ordered InGa0.5Al0.5O3 [P-6m2, #187] / PW91 / calculated lowest direct bandgap: 1.894 eV
WTi2ReS8 [P-6m2, #187] / r2SCAN meta-GGA / maximum spin magnetic moment on a single atom: 0.565 μB
Hf2Zr2CN2 [R3m, #160] / SevenNet-l3i5 (machine-learned potential) / cell volume per atom: 14.1 Å³/atom
ordered MoS1.5Se0.5 [P3m1, #156] / DFT-LDA / conduction-band effective mass: 0.67 m_e
Sn4C3Ge [P3m1, #156], uniaxial strain ε = -0.75% along [0001] / DFT-LDA / calculated band gap: 0.00 eV
ordered Ta0.5Nb0.5AsP [Cm, #8] / GGA-PBEsol / cell volume per atom: 16.7 Å³/atom
InSc3Al2N6 [P3m1, #156] / GGA-PBE / calculated lowest direct bandgap: 1.708 eV
RhCu2Al3 [Fmm2], at 2.5 GPa / r2SCAN meta-GGA / D(E) averaged from about 0.2 eV below to about 0.2 eV above EF: 0.342 states/eV per atom